DFT results

According to r2SCAN meta-GGA, FeSi-type TcSi has an electron phonon coupling lambda of 0.57, a three lowest branches share of lambda of 32 %, a superconducting temperature of 2.9 K, a superconducting temperature anisotropic of 3.0 K, a superconducting temperature by McMillan's formula of 3.2 K and a superconducting temperature by Allen and Dynes formula of 3.3 K.

According to r2SCAN meta-GGA, Sc₃Sb₂Te (P6₃/mmc, hexagonal) has an electron phonon coupling lambda of 0.15, a three lowest branches share of lambda of 7 %, a superconducting temperature of 0.00 K, a superconducting temperature anisotropic of 0.00 K, a Sommerfeld coefficient with phonon enhancement of 5.7 mJ/(K² mol of formula units) and a states of both spins at Fermi level of 0.35 per eV per atom.

According to PBEsol + spin-orbit coupling, HfScB₄ (P6/mmm, hexagonal) has an electron phonon coupling lambda of 0.24, a three lowest branches share of lambda of 18 %, a superconducting temperature of 0.00 K, a superconducting temperature anisotropic of 0.00 K, a Sommerfeld coefficient with phonon enhancement of 4.0 mJ/(K² mol of formula units) and a states of both spins at Fermi level of 0.22 per eV per atom.

At the r2SCAN meta-GGA level, L10 InMg shows an electron phonon coupling lambda of 0.49, a three lowest branches share of lambda of 73 %, a superconducting temperature of 0.67 K, a superconducting temperature anisotropic of 0.70 K, a superconducting temperature by McMillan's formula of 0.78 K and a superconducting temperature by Allen and Dynes formula of 0.80 K.

According to PBEsol + spin-orbit coupling, SnPdY (P6̄2m, hexagonal) has an electron phonon coupling lambda of 0.21, a three lowest branches share of lambda of 32 %, a superconducting temperature of 0.00 K, a superconducting temperature anisotropic of 0.00 K, a Sommerfeld coefficient with phonon enhancement of 3.1 mJ/(K² mol of formula units) and a states of both spins at Fermi level of 0.36 per eV per atom.

At the r2SCAN meta-GGA level, DyPtGa (Pnma) shows an electron phonon coupling lambda of 0.53, a three lowest branches share of lambda of 29 %, a superconducting temperature without 4f moments of 0.88 K, a superconducting temperature anisotropic without 4f moments of 0.90 K, a superconducting temperature by McMillan's formula without 4f moments of 1.0 K and a superconducting temperature by Allen and Dynes formula without 4f moments of 1.0 K.

According to r2SCAN meta-GGA, boron carbide (B₁₃C₂) has an electron phonon coupling lambda of 0.78, a three lowest branches share of lambda of 15 %, a superconducting temperature of 27 K, a superconducting temperature anisotropic of 29 K, a superconducting temperature by McMillan's formula of 28 K and a superconducting temperature by Allen and Dynes formula of 30 K.

According to r2SCAN meta-GGA, AlGaZnHf (Pmmm, orthorhombic) has an electron phonon coupling lambda of 0.21, a three lowest branches share of lambda of 30 %, a superconducting temperature of 0.00 K, a superconducting temperature anisotropic of 0.00 K, a Sommerfeld coefficient with phonon enhancement of 2.5 mJ/(K² mol of formula units) and a states of both spins at Fermi level of 0.22 per eV per atom.

According to r2SCAN meta-GGA, Zr5CuBi3 (P63/mcm) has an electron phonon coupling lambda of 0.32, a three lowest branches share of lambda of 14 %, a superconducting temperature of 0.00 K, a superconducting temperature anisotropic of 0.00 K, a Sommerfeld coefficient with phonon enhancement of 13 mJ/(K² mol of formula units) and a states of both spins at Fermi level of 0.46 per eV per atom.

According to PBEsol + spin-orbit coupling, PtLaGe₂ (Cmcm, orthorhombic) has an electron phonon coupling lambda of 0.51, a three lowest branches share of lambda of 39 %, a superconducting temperature of 0.85 K, a superconducting temperature anisotropic of 0.96 K, a superconducting temperature by McMillan's formula of 0.96 K and a superconducting temperature by Allen and Dynes formula of 0.98 K.

According to PBEsol + spin-orbit coupling, PtLa₅Se₄ (I4/mmm, tetragonal) has an electron phonon coupling lambda of 0.32, a three lowest branches share of lambda of 32 %, a superconducting temperature of 0.00 K, a superconducting temperature anisotropic of 0.00 K, a Sommerfeld coefficient with phonon enhancement of 16 mJ/(K² mol of formula units) and a states of both spins at Fermi level of 0.53 per eV per atom.

According to r2SCAN meta-GGA, Cu₅Zr (F4̄3m, cubic) has an electron phonon coupling lambda of 0.47, a three lowest branches share of lambda of 25 %, a superconducting temperature of 0.83 K, a superconducting temperature anisotropic of 1.0 K, a superconducting temperature by McMillan's formula of 0.93 K and a superconducting temperature by Allen and Dynes formula of 0.95 K.

At the r2SCAN meta-GGA level, Ag9ZnIn2 (P4/mmm) shows an electron phonon coupling lambda of 0.34, a three lowest branches share of lambda of 23 %, a superconducting temperature of 0.00 K, a superconducting temperature anisotropic of 0.00 K, a Sommerfeld coefficient with phonon enhancement of 10 mJ/(K² mol of formula units) and a states of both spins at Fermi level of 0.27 per eV per atom.

When Nb3Te4 (P63/m) is measured, the superconducting temperature is 1.8 K (Nb3Te4 type). According to r2SCAN meta-GGA, Nb₃Te₄ (P6₃/m, hexagonal) has an electron phonon coupling lambda of 0.75, a three lowest branches share of lambda of 38 %, a superconducting temperature of 3.9 K, a superconducting temperature anisotropic of 5.0 K, a superconducting temperature by McMillan's formula of 4.3 K and a superconducting temperature by Allen and Dynes formula of 4.5 K.

According to r2SCAN meta-GGA, Ta4GaC3 (P63/mmc) has an electron phonon coupling lambda of 0.48, a three lowest branches share of lambda of 10 %, a superconducting temperature of 1.2 K, a superconducting temperature anisotropic of 1.3 K, a superconducting temperature by McMillan's formula of 1.5 K and a superconducting temperature by Allen and Dynes formula of 1.5 K.

According to r2SCAN meta-GGA, AuCu3-type Sn₃Pr has an electron phonon coupling lambda of 1.29, a three lowest branches share of lambda of 46 %, a superconducting temperature without 4f moments of 7.3 K, a superconducting temperature anisotropic without 4f moments of 7.4 K, a superconducting temperature by McMillan's formula without 4f moments of 7.1 K and a superconducting temperature by Allen and Dynes formula without 4f moments of 7.7 K.

At the r2SCAN meta-GGA level, CuNiSc (Cmcm, orthorhombic) shows an electron phonon coupling lambda of 0.33, a three lowest branches share of lambda of 32 %, a superconducting temperature of 0.00 K, a superconducting temperature anisotropic of 0.00 K, a Sommerfeld coefficient with phonon enhancement of 6.5 mJ/(K² mol of formula units) and a states of both spins at Fermi level of 0.69 per eV per atom.

At the r2SCAN meta-GGA level, NdSb2 (Cmce) shows an electron phonon coupling lambda of 0.34, a three lowest branches share of lambda of 11 %, a superconducting temperature without 4f moments of 0.00 K, a superconducting temperature anisotropic without 4f moments of 0.55 K, a Sommerfeld coefficient with phonon enhancement of 2.6 mJ/(K² mol of formula units) and a states of both spins at Fermi level of 0.28 per eV per atom.

According to r2SCAN meta-GGA, PrSi (Pnma, orthorhombic) has an electron phonon coupling lambda of 0.40, a three lowest branches share of lambda of 20 %, a superconducting temperature without 4f moments of 0.29 K, a superconducting temperature anisotropic without 4f moments of 0.35 K, a superconducting temperature by McMillan's formula without 4f moments of 0.34 K and a superconducting temperature by Allen and Dynes formula without 4f moments of 0.34 K.

At the r2SCAN meta-GGA level, ordered Ta₂W₀.₅Mo₀.₅ (P4/mmm, tetragonal) shows an electron phonon coupling lambda of 0.70, a three lowest branches share of lambda of 36 %, a superconducting temperature of 3.3 K, a superconducting temperature anisotropic of 3.7 K, a superconducting temperature by McMillan's formula of 3.7 K and a superconducting temperature by Allen and Dynes formula of 3.8 K.

According to r2SCAN meta-GGA, CuLaCaSi₃ (Fmmm, orthorhombic) has an electron phonon coupling lambda of 0.41, a three lowest branches share of lambda of 7 %, a superconducting temperature of 0.45 K, a superconducting temperature anisotropic of 0.53 K, a superconducting temperature by McMillan's formula of 0.51 K and a superconducting temperature by Allen and Dynes formula of 0.51 K.

At the r2SCAN meta-GGA level, CuIrMg₄ (I422, tetragonal) shows an electron phonon coupling lambda of 0.12, a three lowest branches share of lambda of 39 %, a superconducting temperature of 0.00 K, a superconducting temperature anisotropic of 0.00 K, a Sommerfeld coefficient with phonon enhancement of 2.8 mJ/(K² mol of formula units) and a states of both spins at Fermi level of 0.18 per eV per atom.

According to r2SCAN meta-GGA, CuNbSi₂ (P4/nmm, tetragonal) has an electron phonon coupling lambda of 0.13, a three lowest branches share of lambda of 13 %, a superconducting temperature of 0.00 K, a superconducting temperature anisotropic of 0.00 K, a Sommerfeld coefficient with phonon enhancement of 1.8 mJ/(K² mol of formula units) and a states of both spins at Fermi level of 0.17 per eV per atom.

At the PBEsol + spin-orbit coupling level, BaSr2Al2Sn2 (Immm) shows an electron phonon coupling lambda of 0.25, a three lowest branches share of lambda of 10 %, a superconducting temperature of 0.00 K, a superconducting temperature anisotropic of 0.00 K, a Sommerfeld coefficient with phonon enhancement of 6.1 mJ/(K² mol of formula units) and a states of both spins at Fermi level of 0.30 per eV per atom.

According to r2SCAN meta-GGA, D024 TiPd3 (P63/mmc) has an electron phonon coupling lambda of 0.22, a three lowest branches share of lambda of 8 %, a superconducting temperature of 0.00 K, a superconducting temperature anisotropic of 0.00 K, a Sommerfeld coefficient with phonon enhancement of 4.3 mJ/(K² mol of formula units) and a states of both spins at Fermi level of 0.37 per eV per atom.

At the r2SCAN meta-GGA level, GaSrSi (P6̄m2, hexagonal) shows an electron phonon coupling lambda of 3.78, a three lowest branches share of lambda of 95 %, a superconducting temperature of 8.8 K, a superconducting temperature anisotropic of 9.0 K, a superconducting temperature by McMillan's formula of 5.1 K and a superconducting temperature by Allen and Dynes formula of 8.1 K.

According to r2SCAN meta-GGA, Rh₄ZrY₃ (P4/mmm, tetragonal) has an electron phonon coupling lambda of 0.22, a three lowest branches share of lambda of 37 %, a superconducting temperature of 0.00 K, a superconducting temperature anisotropic of 0.00 K, a Sommerfeld coefficient with phonon enhancement of 11 mJ/(K² mol of formula units) and a states of both spins at Fermi level of 0.48 per eV per atom.

At the PBEsol + spin-orbit coupling level, SnNb₂ (I4/mmm, tetragonal) shows an electron phonon coupling lambda of 0.30, a three lowest branches share of lambda of 34 %, a superconducting temperature of 0.00 K, a superconducting temperature anisotropic of 0.00 K, a Sommerfeld coefficient with phonon enhancement of 4.4 mJ/(K² mol of formula units) and a states of both spins at Fermi level of 0.48 per eV per atom.

At the PBEsol + spin-orbit coupling level, In₅IrLa (P4/mmm, tetragonal) shows an electron phonon coupling lambda of 0.27, a three lowest branches share of lambda of 25 %, a superconducting temperature of 0.00 K, a superconducting temperature anisotropic of 0.00 K, a Sommerfeld coefficient with phonon enhancement of 7.3 mJ/(K² mol of formula units) and a states of both spins at Fermi level of 0.35 per eV per atom.

According to PBEsol + spin-orbit coupling, SnAl₅Ba₅ (P6̄m2, hexagonal) has an electron phonon coupling lambda of 0.35, a three lowest branches share of lambda of 15 %, a superconducting temperature of 0.00 K, a superconducting temperature anisotropic of 0.00 K, a Sommerfeld coefficient with phonon enhancement of 12 mJ/(K² mol of formula units) and a states of both spins at Fermi level of 0.34 per eV per atom.

According to PBEsol + spin-orbit coupling, Sn₂Zr₃ScC₂ (P3m1, trigonal) has an electron phonon coupling lambda of 0.30, a three lowest branches share of lambda of 26 %, a superconducting temperature of 0.00 K, a superconducting temperature anisotropic of 0.00 K, a Sommerfeld coefficient with phonon enhancement of 9.0 mJ/(K² mol of formula units) and a states of both spins at Fermi level of 0.37 per eV per atom.

At the r2SCAN meta-GGA level, Zr₅C₃As₂ (R3̄m, rhombohedral) shows an electron phonon coupling lambda of 0.52, a three lowest branches share of lambda of 10 %, a superconducting temperature of 2.5 K, a superconducting temperature anisotropic of 2.8 K, a superconducting temperature by McMillan's formula of 2.9 K and a superconducting temperature by Allen and Dynes formula of 2.9 K.